According to optB88-vdW//rev-vdW-DF2, the reaction Ir(C2H4)2(acac)* → Ir(CH3C(O)CC(CH3)O)(C2H4)2* + H* on Ir(111) precovered with 7.4 Si per nm² (1.61 nm² cell, acac: acetylacetonate) (remark: the same calculation in rev-vdW-DF2 missed its lab check on clean surfaces' barriers) has a forward barrier Ea,fwd, referenced to the adsorbed reactant of 1.50 eV and a transition-state energy referenced to the vapour-phase reactant of -1.70 eV. At the RPBE//rev-vdW-DF2 level, the dissociation of adsorbed HCOOH into adsorbed COOH and H on the Rh(111) surface precovered with 1.9 MeCp ligands per nm² (1.57 nm² of surface per periodic cell) (remark: the reactant is unbound in this method, so this means little) shows a forward barrier Ea,fwd, referenced to the adsorbed reactant of 0.42 eV.